Compound & Method & Remark & n-type SBH [eV] & p-type SBH [eV] \\
\hline
ZrSi$_{2}$(010) contact on cubic ZrO$_{2}$(111) & r²SCAN+rVV10 with HSE06 band edges & this method failed a lab check: a barrier's change between two metals on one substrate & 1.60 & 3.39 \\